According to DFT (PBEsol), BaAl2HfO6 [R32] has a m_e* of 0.53 m_0. At the revTPSS level, rock-salt InSb [Fm-3m] shows a density of states within about 0.4 eV of the Fermi energy of 0.579 states/eV per atom and a total energy per atom referenced to the wurtzite (B4) structure of 50.04 meV atom⁻¹. At the DFT (PBE) level, rhombohedral Zn₂SnSiO₆ [R3] shows a m_e* of 0.24 m_0. At the PBE+D3(BJ) level, trigonal PbSiP₂ [P3m1] (-1.5% biaxial strain in the (0001) plane) shows a computed E_g of 0.0 eV. According to rev-vdW-DF2, rhombohedral hafnium niobium vanadium carbide (HfNb₂VC₄) [R3m] (-0.5% biaxial strain in the (0001) plane) has a computed E_g of 0.0 eV. At the DFT (PBE) level, Cd2Sc2InGaO8 [C2/m] (-3% biaxial strain in the (010) plane) (remark: doubtful) shows a hole eff. mass (directional harmonic avg.) of 1.410 m_0. At the DFT (PBEsol) level, CuPt-ordered InGaAs2 [R3m] (+2.4% biaxial strain in the (0001) plane) (remark: doubtful: the gap is so narrow that the bands may be crossed or inverted) shows a computed E_g (direct) of 0.133 eV. In experiments on unstrained Ga0.5In0.5As (alloy, F-43m), the band gap is 0.75 eV. According to DFT (PBE), a sheet of InTe has a lowest zone-center optical phonon frequency (negative if imaginary) of 31.09 cm⁻¹. According to rSCAN, MgCdAl4O8 [F-43m] (remark: doubtful: it includes the strain energy of another functional's geometry) has a formation energy from the elements of -3.0 eV atom⁻¹. At the DFT (PBEsol) level, LuTiSO6 [P312] shows a density of states within about 0.2 eV of the Fermi energy of 0.460 states/eV per atom. According to PBE+D3(BJ), monoclinic NbSe₂Br₂ [C2/m] (remark: doubtful) has a relative permittivity ε_r (electronic contribution, averaged over directions) of 7.397 and an isotropically averaged refractive index n(λ → ∞) of 2.720. At the r2SCAN meta-GGA level, Bi2RuFeO6 [R3] (+1.6% uniaxial strain along [0001]) shows a total magnetic moment per atom of 0.6 μB/atom. According to DFT-LDA, orthorhombic barium hafnium tin sulfide (Ba₃HfSn₂S₉) [Cmmm] has a computed E_g of 0.0 eV. According to LAK, orthorhombic intermetallic Sc₃V₃Bi₂ [Amm2] (at 0.5 GPa) (remark: doubtful) has a computed E_g of 0.0 eV. At the PBE+D3 level, Al3PAs2 [P3m1] shows a hole eff. mass (directional harmonic avg.) of 0.270 m_0. At the PET-OMAD-S (machine-learned potential) level, PbHgSTe [R3m] shows a formation energy from the elements of -0.1 eV atom⁻¹.